Computed values

Crystal & Space group & Functional & Hole eff. mass (directional harmonic avg.) [m0] & G_Hill [GPa] & VRH-averaged elastic modulus E [GPa] & Elastic tensor component C11 [GPa] & Elastic tensor component C12 [GPa] \\
\hline
Cr2PbSrO8 & I-4m2 & DFT (r2SCAN) & 1.984 & 17.58 & 48.49 & 116.5 & 18.94 \\